MgV2O6 (space group C2/m)
functional: GGA-PBEsol
softest optical mode frequency at q = 0 (negative if unstable): 93.49 cm⁻¹
orientationally averaged electronic relative permittivity ε<sub>r</sub>,∞: 4.119
long-wavelength refractive index n<sub>∞</sub> averaged over polarisation directions: 2.030

InAlO3 (space group P63/mmc)
functional: PW91
softest optical mode frequency at q = 0 (negative if unstable): 94.34 cm⁻¹

Pb<sub>2</sub>SeTe (space group No. 166)
functional: AM05
softest optical mode frequency at q = 0 (negative if unstable): 43.76 cm⁻¹

MnEuSb<sub>2</sub> (space group No. 139)
functional: PET-OMat-S (machine-learned potential)
remark: not the ground state
softest optical mode frequency at q = 0 (negative if unstable): -31.88 cm⁻¹